Simulation summary

Within r2SCAN, Y2Pt6Si (space group C2/m) is found to have a resistivity times mean free path along worst axis of 23.6 ×10⁻¹⁶ Ω m².